Calculated properties

tellurium-I, Mg$_\text{i}$, atoms exchanged with reservoirs of the pure elements | r2SCAN+rVV10 with HSE06 band edges (remark: an unsure finite-size correction; a lower state may be missing; not checked against measurements) | formation energy with Fermi level in mid gap: -0.44 eV | most stable charge with Fermi level in mid gap: 2 e
3C-silicon carbide (space group F$\bar{4}$3m, no. 216), Sc$_\text{C}$, atoms exchanged with reservoirs of the pure elements | rev-vdW-DF2 with HSE06 band edges (remark: not converged with the cell's size; not checked against measurements) | formation energy with Fermi level in mid gap: 6.93 eV | most stable charge with Fermi level in mid gap: 1 e
ZnInGaO4 (space group R3m), W on In's site, with the pure elements as reservoirs | rev-vdW-DF2 with HSE06 band edges (remark: not checked against measurements) | formation energy with Fermi level in mid gap: -2.35 eV | most stable charge with Fermi level in mid gap: 3 e
PZT 50/50 (Pb$_2$ZrTiO$_6$) (space group R3m, no. 160), W$_\text{Pb}$, Wyckoff 3a site with 9 O neighbours, mean distance 2.77 Å, chemical potentials set to the elemental phases | HSE06 (remark: a hybrid suits this metal reservoir poorly; not checked against measurements) | formation energy with Fermi level in mid gap: -0.30 eV | most stable charge with Fermi level in mid gap: 4 e | formation energy with Fermi level at valence band top (charge +4): -8.16 eV | formation energy with Fermi level at valence band top (charge +3): -5.64 eV | formation energy with Fermi level at valence band top (charge +2): -2.87 eV | formation energy with Fermi level at valence band top (charge 0): 2.92 eV
BN (space group F-43m), interstitial Mo, with the pure elements as reservoirs | r2SCAN with HSE06 band edges (remark: a lower state may be missing; not converged with the cell's size; not checked against measurements) | formation energy with Fermi level in mid gap: 18.06 eV | most stable charge with Fermi level in mid gap: 0.00 e
CuAu-ordered AlAs$_2$Ga, Ar$_\text{i}$, ordered alloy, elemental reference states for all atomic chemical potentials | HSE06 (remark: a lower state may be missing; not checked against measurements) | formation energy with Fermi level in mid gap: 4.75 eV | most stable charge with Fermi level in mid gap: 0.00 e | formation energy with Fermi level at valence band top (charge 0): 4.75 eV
HZO (HfZrO$_4$) (space group P$\bar{1}$, no. 2), Zn$_\text{i}$, ordered alloy, elemental reference states for all atomic chemical potentials | rev-vdW-DF2 with HSE06 band edges (remark: a lower state may be missing; not checked against measurements) | formation energy with Fermi level in mid gap: 1.84 eV | most stable charge with Fermi level in mid gap: 2 e
zinc selenide (ZnSe), O$_\text{i}$, atoms exchanged with reservoirs of the pure elements | r2SCAN with HSE06 band edges (remark: a lower state may be missing; not checked against measurements) | formation energy with Fermi level in mid gap: 0.28 eV | most stable charge with Fermi level in mid gap: 0.00 e
cristobalite-like GeSe2 (space group I-42d), B on Ge's site, with the pure elements as reservoirs | HSE06 (remark: not checked against measurements) | formation energy with Fermi level in mid gap: 0.56 eV | most stable charge with Fermi level in mid gap: -1 e | formation energy with Fermi level at valence band top (charge +1): 0.90 eV | formation energy with Fermi level at valence band top (charge -1): 1.80 eV
2H-molybdenum disulfide (space group P6$_3$/mmc, no. 194), Sb$_\text{Mo}$, atoms exchanged with reservoirs of the pure elements | rev-vdW-DF2 with HSE06 band edges (remark: not checked against measurements) | formation energy with Fermi level in mid gap: 5.07 eV | most stable charge with Fermi level in mid gap: -1 e
MgO$_2$Zn (space group Pmc2$_1$, no. 26), As$_\text{Zn}$, ordered alloy, elemental reference states for all atomic chemical potentials | r2SCAN with HSE06 band edges (remark: not checked against measurements) | formation energy with Fermi level in mid gap: 2.23 eV | most stable charge with Fermi level in mid gap: 1 e
hafnon (hafnium silicate), S$_\text{O}$, atoms exchanged with reservoirs of the pure elements | r2SCAN with HSE06 band edges (remark: not checked against measurements) | formation energy with Fermi level in mid gap: 5.72 eV | most stable charge with Fermi level in mid gap: 0.00 e
2H-molybdenum diselenide, Sb$_\text{Se}$, atoms exchanged with reservoirs of the pure elements | rev-vdW-DF2 with HSE06 band edges (remark: not checked against measurements) | formation energy with Fermi level in mid gap: 1.57 eV | most stable charge with Fermi level in mid gap: -1 e
anatase titanium dioxide, Mn$_\text{i}$, atoms exchanged with reservoirs of the pure elements | r2SCAN with HSE06 band edges (remark: a lower state may be missing; not checked against measurements) | formation energy with Fermi level in mid gap: -4.10 eV | most stable charge with Fermi level in mid gap: 3 e
Al$_3$N$_4$Y (space group Cm, no. 8), H$_\text{N}$, ordered alloy, lattice site 2a, coordination shell Al ×2, Y ×2 at avg. 1.99 Å, μ$_i$ = μ$_i$(pure element) | r2SCAN with HSE06 band edges (remark: not checked against measurements) | formation energy with Fermi level in mid gap: 1.87 eV | most stable charge with Fermi level in mid gap: 2 e
magnesium oxide (MgO), Ti$_\text{i}$, atoms exchanged with reservoirs of the pure elements | r2SCAN with HSE06 band edges (remark: a lower state may be missing; an unsure finite-size correction; not checked against measurements) | formation energy with Fermi level in mid gap: 6.98 eV | most stable charge with Fermi level in mid gap: 3 e
silicon carbodiimide nitride (Si$_2$CN$_4$) (space group Aea2, no. 41), B$_\text{i}$, atoms exchanged with reservoirs of the pure elements | r2SCAN with HSE06 band edges (remark: a lower state may be missing; not checked against measurements) | formation energy with Fermi level in mid gap: 2.76 eV | most stable charge with Fermi level in mid gap: 0.00 e
rhombohedral barium titanate (space group R3m, no. 160), Ge$_\text{Ba}$, atoms exchanged with reservoirs of the pure elements | HSE06 (remark: not checked against measurements) | formation energy with Fermi level in mid gap: 5.00 eV | most stable charge with Fermi level in mid gap: 0.00 e | formation energy with Fermi level at valence band top (charge +2): 1.18 eV | formation energy with Fermi level at valence band top (charge 0): 5.00 eV
Al$_7$InN$_8$ (space group Cm, no. 8), Sb$_\text{Al}$, atomically ordered alloy, substitution at the 2a Wyckoff site, 4 neighbouring N atoms, average site–N distance 1.91 Å, atoms exchanged with the pure elements | r2SCAN with HSE06 band edges (remark: not checked against measurements) | formation energy with Fermi level in mid gap: 5.53 eV | most stable charge with Fermi level in mid gap: 2 e
polar orthorhombic zirconia, Ta$_\text{Zr}$, atoms exchanged with reservoirs of the pure elements | r2SCAN with HSE06 band edges (remark: not checked against measurements) | formation energy with Fermi level in mid gap: 1.41 eV | most stable charge with Fermi level in mid gap: 1 e
Al$_7$N$_8$Sc (space group Cm, no. 8), As$_\text{i}$, ordered alloy, elemental reference states for all atomic chemical potentials | rev-vdW-DF2 with HSE06 band edges (remark: a lower state may be missing; not checked against measurements) | formation energy with Fermi level in mid gap: 7.25 eV | most stable charge with Fermi level in mid gap: 0.00 e
α-Al2O3 (space group R-3c), Ge on Al's site, with the pure elements as reservoirs | r2SCAN with HSE06 band edges (remark: not checked against measurements) | formation energy with Fermi level in mid gap: 5.05 eV | most stable charge with Fermi level in mid gap: 1 e
HfO2 (space group Pca21), K on Hf's site, with the pure elements as reservoirs | HSE06 (remark: a hybrid suits this metal reservoir poorly; not checked against measurements) | formation energy with Fermi level in mid gap: 8.41 eV | most stable charge with Fermi level in mid gap: -3 e | formation energy with Fermi level at valence band top (charge -1): 14.20 eV | formation energy with Fermi level at valence band top (charge -3): 17.52 eV
ferroelectric LiTaO3 (space group R3c), Gd on Li's site, with the pure elements as reservoirs | r2SCAN with HSE06 band edges (remark: the guest's 4f shell is frozen; not checked against measurements) | formation energy with Fermi level in mid gap: -3.92 eV | most stable charge with Fermi level in mid gap: 2 e
indium phosphide (InP), Sc$_\text{In}$, atoms exchanged with reservoirs of the pure elements | rev-vdW-DF2 with HSE06 band edges (remark: not checked against measurements) | formation energy with Fermi level in mid gap: -1.37 eV | most stable charge with Fermi level in mid gap: 0.00 e
α-tin monoxide (space group P4/nmm, no. 129), Ar$_\text{i}$, atoms exchanged with reservoirs of the pure elements | r2SCAN+rVV10 with HSE06 band edges (remark: an unsure finite-size correction; a lower state may be missing; not converged with the cell's size; not checked against measurements) | formation energy with Fermi level in mid gap: 4.48 eV | most stable charge with Fermi level in mid gap: 0.00 e
β-Ga2O3 (space group C2/m), Sb on Ga's site, on the 4i site with 6 O neighbours at a mean 2.00 Å, with the pure elements as reservoirs | HSE06 (remark: not checked against measurements) | formation energy with Fermi level in mid gap: 1.15 eV | most stable charge with Fermi level in mid gap: 2 e | formation energy with Fermi level at valence band top (charge +2): -3.08 eV | formation energy with Fermi level at valence band top (charge 0): 4.03 eV
zinc oxide (ZnO), Cr$_\text{Zn}$, atoms exchanged with reservoirs of the pure elements | r2SCAN with HSE06 band edges (remark: not checked against measurements) | formation energy with Fermi level in mid gap: -1.47 eV | most stable charge with Fermi level in mid gap: 2 e
zinc telluride (ZnTe), Ta$_\text{i}$, atoms exchanged with reservoirs of the pure elements | r2SCAN+rVV10 with HSE06 band edges (remark: a lower state may be missing; not checked against measurements) | formation energy with Fermi level in mid gap: 4.07 eV | most stable charge with Fermi level in mid gap: 2 e
wurtzite cadmium sulfide (space group P6$_3$mc, no. 186), O$_\text{i}$, atoms exchanged with reservoirs of the pure elements | rev-vdW-DF2 with HSE06 band edges (remark: a lower state may be missing; not checked against measurements) | formation energy with Fermi level in mid gap: 0.04 eV | most stable charge with Fermi level in mid gap: 0.00 e
disilicon dinitride oxide (Si$_2$ON$_2$) (space group Cmc2$_1$, no. 36), B$_\text{N}$, atoms exchanged with reservoirs of the pure elements | HSE06 (remark: not checked against measurements) | formation energy with Fermi level in mid gap: 5.30 eV | most stable charge with Fermi level in mid gap: -1 e | formation energy with Fermi level at valence band top (charge +4): 3.03 eV | formation energy with Fermi level at valence band top (charge +2): 4.03 eV | formation energy with Fermi level at valence band top (charge 0): 5.43 eV | formation energy with Fermi level at valence band top (charge -1): 8.60 eV
ferroelectric lithium niobate, Cr$_\text{Li}$, atoms exchanged with reservoirs of the pure elements | rev-vdW-DF2 with HSE06 band edges (remark: not checked against measurements) | formation energy with Fermi level in mid gap: -0.64 eV | most stable charge with Fermi level in mid gap: 2 e